am-InGaZnO4, Zn atom (neighbours O at 1.92, 2.08 and 2.13 Å; H at 1.63 Å; nearest metal Ga at 3.14 Å; 1.63 Å from the defect) at interstitial H (charge -1; as H on metal; nearest metals Zn at 1.6 Å, Ga at 1.9 Å, Zn at 2.7 Å, Zn at 3.0 Å and Zn at 3.6 Å) by LAK ΔSCF on r2SCAN geometries (remark: not checked against measurements; a learned potential made the glass; usually not the lowest form at this charge; without the cell's charged background, about 0.2 eV higher per unit of positive charge) → XPS chemical shift ΔEb of the Zn 2p level relative to its mean in the defect-free film 0.05 eV